{"compound": "Eu8(CN)(CN2)3I9", "space_group": "P3m1", "method": "r²SCAN+rVV10", "⟨q_Bader⟩(Eu) [e]": 1.55, "⟨q_Bader⟩(C) [e]": 1.47, "⟨q_Bader⟩(N) [e]": -1.65, "⟨q_Bader⟩(I) [e]": -0.75}
{"compound": "CoPS", "space_group": "Pbca", "method": "r²SCAN", "⟨q_Bader⟩(Co) [e]": 0.44, "⟨q_Bader⟩(P) [e]": 0.18, "⟨q_Bader⟩(S) [e]": -0.62}